Simulation summary

When an In atom (bonded to 6 O at 2.03 to 2.37 Å; 3.2 Å from the defect's centre; 1.8 Å into the amorphous InGaZnO4 from the interface) at a Ga vacancy with added H (charge -2; 3.0 Å into the amorphous InGaZnO4 from the interface) in a stack of a-SiO<sub>2</sub>/a-InGaZnO<sub>4</sub> stack is calculated with HSE06 ΔSCF (remark: atoms' shifts narrowly missed their lab check; one small model of the interface; includes a wider rearrangement of the stack), the core-level In 3d binding-energy shift (relative to the mean line inside the amorphous InGaZnO4 without the defect) is -0.40 eV. When an In atom (with a share of the trapped electrons; neighbours O at 2.08, 2.30, 2.30, 2.37 and 2.51 Å; nearest metal In at 2.72 Å; 4.16 Å from the defect) at interstitial H (charge -1; as a hydroxyl; nearest metals Ga at 2.3 Å, Zn at 2.6 Å, Ga at 2.6 Å, In at 2.8 Å and In at 2.8 Å) in amorphous In-Ga-Zn-O (In:Ga:Zn = 2:1:3) is calculated with LAK ΔSCF on r2SCAN geometries (remark: not checked against measurements; a learned potential made the glass; metals trap two of the electrons, and in HSE06 such forms are almost never as stable as charge +1; includes a lasting rearrangement of the glass; without the cell's charged background, about 0.2 eV higher per unit of positive charge), the core-level In 3d binding-energy shift (relative to its element's mean in the defect-free film) is -0.30 eV.